* c-silicon, In_Si-Oᵢ, charge 0, spin 1/2, about Cs symmetry, nucleus: Si with 4 Si at 2.35 to 2.36 Å, 5.82 Å from the atom with the most spin: r²SCAN on HSE06 geometries net spin on the atom (in its Voronoi cell) 0.043 electrons